First-principles data

Crystal, Space group, System, Method, Remark, Result, observed
CoFe, Cmmm, -, EAM (force field), -, modulus of rigidity (Hill average) 68.85 GPa; Hill-averaged Young's modulus 184.1 GPa; total energy with respect to the P-6m2 structure -34.49 meV per atom; Poisson's ratio (Voigt–Reuss–Hill average) 0.337; isotropic aggregate V_P 5.772 km s⁻¹; transverse elastic wave velocity in the polycrystal 2.864 km s⁻¹, -
ordered ZnS0.5Se0.5, "P-4m2, #115", -, GGA-PBEsol, -, average electron effective mass 0.13 m₀, -
CaLaAl8, Cmmm, -, GGA-PBE, -, volume per atom 21.3 Å³ per atom, -
PbSi5N8, "R-3m, #166", -, GFN1-xTB (tight binding), doubtful, hole effective mass m_h* harmonically averaged over directions 2.635 m₀, -
VMoSi, P-62m, at 3 GPa, PET-MAD-S 1.6 (machine-learned potential), -, volume per atom 13.8 Å³ per atom, -
NiFe, "R-3m, #166", -, GGA-PBEsol, -, unit cell dimension a 3.947 Å; c 19.35 Å; crystal density 8.744 g/cm³; mean nearest-neighbour distance 2.393 Å; minimum nearest-neighbour distance for Ni 2.382 Å, "NiFe (tetrataenite, P4/mmm): density = 8.275 g/cm³ (calculated from cell)"
ZnSn2O3, "P4/nmm, #129", -, vdW-DF2, doubtful: so small a gap may close between the k-points, calculated band gap 0.05 eV, -
TiTa5Ru6, P2/m, -3% biaxial strain in the (010) plane, GGA-PBE, -, volume per atom 15.3 Å³ per atom, -